Computed values

Within LAK on r²SCAN geometries, a Zn atom (bonded to 4 O; 2.60 Å from the defect) at interstitial H (charge -1; as a hydroxyl; nearest metals In at 2.6 Å, Zn at 2.6 Å, In at 2.6 Å, Zn at 2.7 Å and In at 2.9 Å) in amorphous In-Zn-O with In:Zn = 1:1 (remark: such values missed their lab check; a learned potential made the glass; it may ionize in a larger cell; metals trap two of the electrons, and in HSE06 such forms are almost never as stable as charge +1) is found to have a ⁶⁷Zn quadrupole coupling constant (C_Q) of 14.7 MHz.

Within LAK on r²SCAN geometries, a Zn atom (bonded to 4 O; 2.91 Å from the defect) at an O vacancy holding one H (charge +1; as H on metal; the missing O was bonded to 1 Ga and 3 Zn; nearest metals Ga at 1.8 Å, Zn at 1.9 Å, Zn at 2.9 Å, Zn at 3.1 Å and Ga at 3.3 Å) in amorphous InGaZnO4 generated with a cooling rate of 3 K/ps (remark: such values missed their lab check; a learned potential made the glass; includes a lasting rearrangement of the glass; the sign means little, as η is near 1) is found to have a ⁶⁷Zn quadrupole coupling constant (C_Q) of -23.8 MHz.

Within LAK on r²SCAN geometries, a Zn atom (bonded to 4 O; 3.95 Å from the defect) at an O vacancy holding one H (charge -1; as H on metal; the missing O was bonded to 2 Ga and 1 Zn; nearest metals Ga at 1.8 Å, Zn at 1.9 Å, Ga at 2.7 Å, Ga at 3.1 Å and Ga at 3.4 Å) in In-Ga-Zn oxide (amorphous, 1:1:4 metal atomic ratio) (remark: such values missed their lab check; a learned potential made the glass; it may ionize in a larger cell; metals trap two of the electrons, and in HSE06 such forms are almost never as stable as charge +1; the sign means little, as η is near 1) is found to have a ⁶⁷Zn quadrupole coupling constant (C_Q) of -12.8 MHz.

A Zn atom (bonded to 4 O; 3.11 Å from the defect) at interstitial H (charge +1; as a hydroxyl; nearest metals In at 2.5 Å, Zn at 2.7 Å, In at 2.8 Å, Ga at 2.9 Å and In at 3.1 Å) in In-Ga-Zn oxide (amorphous, 2:1:2 metal atomic ratio) was studied in DFT-r2SCAN (remark: such values missed their lab check; a learned potential made the glass), where its ⁶⁷Zn quadrupole coupling constant (C_Q) equals -9.6 MHz and its electric field gradient asymmetry parameter equals 0.33.

A Zn atom (bonded to 5 O at 1.88 to 2.29 Å) in amorphous Ga-Zn-O with Ga:Zn = 2:1 (defect-free, quenched sample 1) was studied in DFT-r2SCAN (remark: such values missed their lab check; a learned potential made the glass), where its ⁶⁷Zn quadrupole coupling constant (C_Q) equals -32.7 MHz and its electric field gradient asymmetry parameter equals 0.05.

A Zn atom (bonded to 4 O; 3.42 Å from the defect) at interstitial H (charge +1; as a hydroxyl; nearest metals Ga at 2.5 Å, Zn at 2.6 Å, In at 2.7 Å, Zn at 2.8 Å and In at 3.0 Å) in In-Ga-Zn oxide (amorphous, 2:1:1 metal atomic ratio) was studied in DFT-r2SCAN (remark: such values missed their lab check; a learned potential made the glass; includes a lasting rearrangement of the glass; the sign means little, as η is near 1), where its ⁶⁷Zn quadrupole coupling constant (C_Q) equals 26.8 MHz and its electric field gradient asymmetry parameter equals 0.97.

A Zn atom (bonded to 4 O; 2.93 Å from the defect) at interstitial H (charge +1; as a hydroxyl; nearest metals Zn at 2.4 Å, In at 2.4 Å, Zn at 2.6 Å, Ga at 2.7 Å and Zn at 2.9 Å) in In-Ga-Zn oxide (amorphous, 2:2:1 metal atomic ratio) was studied in LAK on r²SCAN geometries (remark: such values missed their lab check; a learned potential made the glass), where its ⁶⁷Zn quadrupole coupling constant (C_Q) equals -15.3 MHz.

Within DFT-r2SCAN, a Zn atom (bonded to 5 O at 1.91 to 2.25 Å) in amorphous In-Ga-Zn oxide (In:Ga:Zn = 3:1:1) (defect-free, quenched sample 4) (remark: such values missed their lab check; a learned potential made the glass; the sign means little, as η is near 1) is found to have a ⁶⁷Zn quadrupole coupling constant (C_Q) of 17.8 MHz and an electric field gradient asymmetry parameter of 0.94.

A Zn atom (bonded to 4 O; 3.90 Å from the defect) at an O vacancy (charge +2; the missing O was bonded to 1 In and 3 Zn; nearest metals Zn at 2.0 Å, Zn at 2.2 Å, In at 2.4 Å, Zn at 2.7 Å and Zn at 3.3 Å) in amorphous In-Zn-O with In:Zn = 1:2 was studied in LAK on r²SCAN geometries (remark: such values missed their lab check; a learned potential made the glass; includes a lasting rearrangement of the glass), where its ⁶⁷Zn quadrupole coupling constant (C_Q) equals -28.0 MHz.

Within DFT-r2SCAN, a Zn atom (bonded to 3 O; to 4 O without the defect; 1.70 Å from the defect) at an O vacancy (charge 0; the missing O was bonded to 1 Ga and 2 Zn; nearest metals Ga at 1.6 Å, Zn at 1.7 Å, Zn at 1.8 Å, In at 3.0 Å and Ga at 3.4 Å) in In-Ga-Zn oxide (amorphous, 5:1:3 metal atomic ratio) (remark: such values missed their lab check; a learned potential made the glass) is found to have a ⁶⁷Zn quadrupole coupling constant (C_Q) of 14.2 MHz and an electric field gradient asymmetry parameter of 0.21.

Within LAK on r²SCAN geometries, a Zn atom (bonded to 4 O at 1.86 to 2.17 Å) in amorphous In-Zn-O with In:Zn = 2:1 (defect-free, quenched sample 2) (remark: such values missed their lab check; a learned potential made the glass) is found to have a ⁶⁷Zn quadrupole coupling constant (C_Q) of 44.3 MHz.

Within HSE06 on r²SCAN geometries, a Zn atom (bonded to 4 O at 1.95 to 2.33 Å) in amorphous Ga-Zn-O with Ga:Zn = 1:5 (defect-free, quenched sample 2) (remark: such values missed their lab check; a learned potential made the glass) is found to have a ⁶⁷Zn quadrupole coupling constant (C_Q) of 32.5 MHz.